TASK run on beryllium silicon nitride (space group Pmc2₁) finished: calculated excess of the least direct gap over the band gap in TASK = 0.59 eV